First-principles data

Ca4MgTeSe4 [I4/m] | HSE06 with spin-orbit coupling | excess of the least direct gap over the band gap by HSE06 with spin-orbit coupling 0.40 eV | narrowing of HSE06's band gap by spin-orbit coupling 0.20 eV
BeGeSi2As2 [Cmc2_1] | HSE06 with spin-orbit coupling | excess of the least direct gap over the band gap by HSE06 with spin-orbit coupling 0.09 eV | narrowing of HSE06's band gap by spin-orbit coupling 0.06 eV
LiMoO2 [P-1] | HSE06 with spin-orbit coupling | excess of the least direct gap over the band gap by HSE06 with spin-orbit coupling 0.12 eV | narrowing of HSE06's band gap by spin-orbit coupling 0.02 eV
SnGe4Si3 [P-43m] | HSE06 with spin-orbit coupling | excess of the least direct gap over the band gap by HSE06 with spin-orbit coupling 0.00 eV | narrowing of HSE06's band gap by spin-orbit coupling 0.11 eV